Simulation summary

Task: estimate the r2SCAN ΔSCF on r2SCAN+rVV10 geometries result for a surface O atom (bonded to 2 H and Zn; donating an H bond to O, donating an H bond to S; 0.6 Å above the adsorbate-free surface's top heavy atom) beside reacted EtSH (split into C2H5S (on Zn) and H (on O)) on hydroxylated wurtzite ZnO(0001) surface with 5.6 OH per nm² in bridge sites (0.92 nm⁻² coverage) (remark: its lab check passed, but had no case like this; the slab has an unscreened polarization field; other products may be lower).
Answer: final-state relaxation term in BE(O 1s) − BE(substrate O 1s) 1.57 eV